First-principles data

crystal; method; band gap by r2SCANh [eV]; excess of the least direct gap over the band gap by r2SCANh [eV]
columbite-(Mn) (MnNb2O6); r2SCANh; 3.04; 0.03